DFT results

We ran r²SCAN on HfMo2O6 (hafnium molybdenum oxide) (#136) and found that its density ρ is 7.29 g cm⁻³, its energy above the convex hull of competing phases is 115 meV atom⁻¹, its cohesive energy per atom is 6.41 eV atom⁻¹ and its N(EF) is 0.24 per eV per atom.
When ordered Mg0.8Cd0.2Te (#156) is calculated with HSEsol, the total magnetic moment per atom is 0.00 μB/atom.
We ran optB86b-vdW on Li3Al2 intermetallic (#166) and found that its average volume per atom is 16.1 A^3/atom.
We ran r²SCAN on pyrite-type lead dioxide and found that its bulk modulus K is 161 GPa. In the lab, PbO2 (rutile type, P42/mnm) shows a bulk modulus of 175 GPa.
We ran r²SCAN on Cu3TiTe4 (copper titanium telluride) (#215) and found that its total magnetic moment per atom is 0.00 μB/atom.
When Y4Zr3O12 (P-1) is calculated with BSE on r2SCAN, the O K-edge XLD is 3.35 Mb and the Bethe-Salpeter exciton binding energy Eb of the first O 1s absorption peak is 0.8 eV.
When delafossite LuAgO2 (R-3m) is calculated with r2SCANh, of the electrons alone, at long wavelengths, the optical birefringence is 0.064 and the n is 2.124.
We ran r2SCAN+rVV10 on Al4O8Si (#2) and found that its density ρ is 3.15 g cm⁻³, its energy above the convex hull of competing phases is 39 meV atom⁻¹ and its cohesive energy per atom is 6.54 eV atom⁻¹. In the lab, Al4O8Si (mullite, Pbam) shows a density of 3.096 g/cm³ (single crystal, 298 K).